* ferroelectric LiTaO3 in R3c, interstitial Pt: DD-RSH-CAM distance from the Pt atom to its nearest neighbour, O (charge 0) 1.95 Å, distance from the Pt atom to its nearest neighbour, O (charge -1) 1.94 Å, distance from the Pt atom to its nearest neighbour, O (charge -2) 2.20 Å
* barium titanium oxide (BaTiO<sub>3</sub>) in P4mm, No. 99, cleavage along the (101) plane, tetragonal perovskite, both surfaces O-terminated, interplanar spacing 0.05 Å at the cut: PBEsol on rescaled r2SCAN geometries (remark: not checked against measurements; in r2SCAN the structure is unstable, or nearly so, even before it's strained; may depend on the slab's thickness) relaxed work of separation (both faces together, in the 1×1 cell) 2.49 J/m², rigid work of separation (both faces together, unrelaxed) 3.86 J/m²
* Y<sub>2</sub>Si<sub>2</sub>O<sub>7</sub> in non-crystalline form, one N2 molecule, at one cell's bottleneck, in a ring of 3 Y, 2 Si and 5 O atoms, centred 1.74 Å from the nearest atom of the undisturbed glass, closest contact N to O 2.27 Å: rev-vdW-DF2 on r2SCAN+rVV10 geometries (remark: not checked against measurements; a learned potential made the glass; bonds of the glass change; a lower path may be missing) barrier to permeation (highest point of the easiest path through the glass, relative to the free gas) 2.74 eV, barrier to diffusion (highest point of the easiest path through the glass, relative to the lowest site) 2.36 eV
* low-cristobalite SiO<sub>2</sub> (101) facet terminated by single silanols at 4.9/nm², Cl atom (bonded to W; accepting an H bond from O; one of 2 alike) of intact adsorbed WCl5, adsorbate coverage of 0.61 per nm²: r2SCAN ΔSCF on r2SCAN+rVV10 geometries (remark: not checked against measurements) core-level Cl 2p3/2 binding-energy shift (relative to Cl bonded to H in gaseous HCl) -3.00 eV, initial-state part of the Cl 2p3/2 shift (relative to Cl bonded to H in gaseous HCl) -0.48 eV, final-state (screening) part of the Cl 2p3/2 shift (relative to Cl bonded to H in gaseous HCl) -2.52 eV
* an extra Co atom in amorphous Zr2Al2O7, charge 0, mean over cells' lowest sites: r²SCAN (remark: a learned potential made the glass; charge or spin leaves the guest in some cells) Bader charge of Co 0.66 e, net spin moment 2 μB
* Cl/Ge(100)-(2×1) (two Cl per dimer, one on each atom), one impact of a neutral 25 eV Ar atom, normal-incidence trajectory, lateral offset 0.71 Å from Ge (2.6 Å below top) and 1.29 Å from Ge (4.0 Å below top), T = 0 K, depths from the top host atom (positive into the slab): r2SCAN molecular dynamics (remark: one trajectory, not a mean) gain in potential energy (at 270.4 fs) 13.11 eV, gain in potential energy (at 480.4 fs) 10.51 eV
* clean β-Si<sub>3</sub>N<sub>4</sub>(0001) slab, band of the C-H stretch of CH3 bonded to two Si (the 2nd highest in wavenumber of 3 such; one mode per cell) at the reacting site after the step SiMe3(NMe2) → SiMe3* + NMe2*, cell area 1.5 nm²: rev-vdW-DF2 (remark: the product may have lower forms) mean length of the stretching bonds 1.109 Å
* Si(100)-2×1 saturated with one OH and one H per dimer (OH groups aligned on one side of the row), band of the symmetric Mo-O stretch of O bonded to Mo (one mode per cell) at the reacting site before the step O-H* + O-MoO2Cl* → (O)2MoO2* + HCl (earlier: MoO2Cl2 binds at O-H and loses Cl as HCl), cell area 1.2 nm²: PBEsol (remark: not checked against measurements; another conformer than in r2SCAN+rVV10; rough, from few k-points) infrared intensity (per cell, summed over both in-plane directions) 170 km/mol